Computed values

According to DFT (PBEsol), magnesium yttrium silicide (Mg₂YSi₂) (P4/mmm, #123) has a bulk modulus K of 74 GPa.
At the DFT (PBEsol) level, LaZnAuAg intermetallic (R3m, #160) shows a cell volume per atom of 21.5 Å3/atom.
According to HSE12, cadmium mercury telluride (CdHg₅Te₆) (P3m1, #156) (+1.6% strain along the [0001] axis, no transverse cell relaxation) has a computed smallest direct gap of 0.263 eV.
At the r2SCAN meta-GGA level, Ti₆Si₂As (P-62m, #189) shows an ab-plane electron-phonon resistivity at 300 K of 65.53 micro-ohm cm, a ρph(300 K) along c of 15.02 micro-ohm cm, an e-ph coupling constant of 0.144 and an electron mean free path at 300 K of 10.13 nm.